Computed values

Q: What does r2SCAN+rVV10 give for PdNiIn2Bi intermetallic (P3m1)?
A: The density of states within about 0.2 eV of the Fermi level is 0.468 states/eV per atom.

Q: What does PBEsol give for N substituting for O (N_{O}) in Eu2OI2 (Ibam) (1 of 6 replaced)?
A: The lattice constant a is 7.422 Å, the lattice constant b is 12.43 Å, the lattice constant c is 6.236 Å, the mean distance from the doped site to its 4 nearest neighbours is 2.278 Å and the change in volume per atom is 0.602 %.

Task: estimate the r²SCAN result for Na substituting for Cu in CuCNS (P63mc) (1 in 8).
Answer: lattice constant a 3.864 Å, lattice constant c 11.04 Å, mean distance from the doped site to its nearest neighbour 2.178 Å and change in volume per atom 5.230 %

Task: estimate the EAM (force field) result for Co2Pd3Ni4 intermetallic (C2/m).
Answer: bulk modulus 158 GPa

Task: estimate the r2SCAN+D3(BJ) result for a nanosheet of Hf2TaS4Se2 (C2/m) (3L).
Answer: cleavage energy 0.39 J/m2

Q: What does PBEsol give for half-Heusler HoNiBi?
A: The volume is 21.8 Å³/atom.

Task: estimate the r2SCAN+rVV10 result for a neutral H interstitial in Pb5ZnS5Te (P1) (24-atom cell, from the pure elements).
Answer: formation energy 1.01 eV

Task: estimate the OFR2 result for Ga substituting for Zn (next to 3 Se and 1 Te) in Zn5Se4Te (Cm) (1 in 15) (remark: doubtful: it includes the strain energy of another functional's geometry).
Answer: substitution energy 1.42 eV

In the lab, undoped GaAs0.25Sb0.75 (alloy, F-43m) shows a band gap of 0.68 eV (polycrystal, 300 K, optical).
Task: estimate the HSE06 result for Al substituting for Ga (site 2 of 6) in Ga4AsSb3 (Cm) (3.12% Al).
Answer: calculated widest gap near the Fermi level 0.713 eV and calculated gap between filled and empty levels 0.713 eV

Task: estimate the PBEsol result for the (010) surface of La2OS2 (Cmc21) (22.9 Å film).
Answer: ionization energy 4.71 eV

Task: estimate the PBEsol result for the (11-20) surface of indium tin antimonide (InSnSb) (R3m) (6.3-Å-thick slab).
Answer: density of states within about 0.2 eV of the Fermi level 0.253 states/eV per atom

Task: estimate the r²SCAN result for In substituting for Ga (In_{Ga}) in Ca3Cu4Ga4 intermetallic (I-42m) (1 of 12 replaced).
Answer: lattice constant a 7.526 Å, lattice constant c 7.475 Å, mean distance from the doped site to its 4 nearest neighbours 2.630 Å and change in volume per atom 1.400 %